Computed values

[r2SCAN+D3(BJ)] trigonal BiTeF (P3m1) (remark: doubtful: two programs disagree under rev-vdW-DF2): c lattice constant = 4.848 Å
[r2SCAN] rhombohedral Si5CSn4 (R3m), +1% biaxial strain in the (11-20) plane: c lattice constant = 50.36 Å, ρ = 4.372 g/cm3, average nearest-neighbor distance ⟨dNN⟩ = 2.416 Å, min. Sn–1NN distance = 2.221 Å, distance from Sn to its farthest first-shell neighbor = 2.629 Å, out-of-plane strain normal to (11-20) = -0.570 %
[r2SCAN] Hg2Be2SeTe3 (P3m1), +0.8% biaxial strain in the (10-10) plane: c lattice constant = 14.34 Å, ρ = 6.611 g/cm3, average nearest-neighbor distance ⟨dNN⟩ = 2.534 Å, min. Be–1NN distance = 2.439 Å, distance from Be to its farthest first-shell neighbor = 2.566 Å, out-of-plane strain normal to (10-10) = -0.758 %
[r2SCAN] tetragonal Mo3Ta4 (I4/mmm), +1% uniaxial strain along [100]: c lattice constant = 22.59 Å, ρ = 14.17 g/cm3, average nearest-neighbor distance ⟨dNN⟩ = 2.777 Å, min. Mo–1NN distance = 2.765 Å, distance from Mo to its farthest first-shell neighbor = 2.806 Å, average strain perpendicular to the loading direction = -0.339 %
[r2SCAN] hexagonal Sn2GePb (P-6m2), -1.6% biaxial strain in the (10-10) plane: c lattice constant = 14.82 Å, ρ = 6.537 g/cm3, average nearest-neighbor distance ⟨dNN⟩ = 2.701 Å, min. Pb–1NN distance = 2.834 Å, distance from Pb to its farthest first-shell neighbor = 2.942 Å, out-of-plane strain normal to (10-10) = 1.214 %
[HSE06] tetragonal AlScMgTe4 (I-4), +1% uniaxial strain along [110]: c lattice constant = 12.54 Å, ρ = 4.122 g/cm3, average nearest-neighbor distance ⟨dNN⟩ = 2.682 Å, min. Sc–1NN distance = 2.799 Å, distance from Sc to its farthest first-shell neighbor = 2.802 Å, average strain perpendicular to the loading direction = -0.285 %
[r2SCAN] Ca5PdAg4 (P4/mmm), +0.5% uniaxial strain along [100]: c lattice constant = 18.31 Å, ρ = 5.036 g/cm3, average nearest-neighbor distance ⟨dNN⟩ = 3.149 Å, min. Pd–1NN distance = 3.078 Å, distance from Pd to its farthest first-shell neighbor = 3.078 Å, average strain perpendicular to the loading direction = -0.166 %
[r2SCAN] CaPd2SiP (I4mm), +1% uniaxial strain along [100]: c lattice constant = 9.863 Å, ρ = 6.079 g/cm3, average nearest-neighbor distance ⟨dNN⟩ = 2.497 Å, min. Si–1NN distance = 2.236 Å, distance from Si to its farthest first-shell neighbor = 2.452 Å, average strain perpendicular to the loading direction = -0.269 %